DFT results

BaCa2PAs (space group P4mm)
functional: DFT-r2SCAN
cell length a: 5.023 Å
cell parameter along the c axis: 7.193 Å
volumetric mass density: 2.959 g/cc
avg. NN distance rNN: 2.864 Å
average distance between As and its 4 nearest neighbours: 3.048 Å

NiCu4 (space group I4/m), +1.2% (001) biaxial strain
functional: DFT-r2SCAN
cell length a: 5.671 Å
cell parameter along the c axis: 3.499 Å
volumetric mass density: 9.232 g/cc
avg. NN distance rNN: 2.497 Å
shortest Cu–X distance (X in the first shell): 2.496 Å
maximum first-shell bond length around copper: 2.554 Å

Cd2MnI5Cl (space group Cm), -1.5% [100] uniaxial strain
functional: r2SCAN+rVV10
cell length a: 7.028 Å
b lattice parameter: 12.56 Å
cell parameter along the c axis: 6.843 Å
volumetric mass density: 5.224 g/cc
avg. NN distance rNN: 2.790 Å
shortest Cd–X distance (X in the first shell): 2.759 Å

Pb3Sn3SeS5 (space group Cm), +0.75% (100) biaxial strain
functional: DFT-HSE06
cell length a: 7.025 Å
b lattice parameter: 12.33 Å
cell parameter along the c axis: 8.044 Å
volumetric mass density: 6.068 g/cc
avg. NN distance rNN: 2.753 Å
shortest Pb–X distance (X in the first shell): 2.773 Å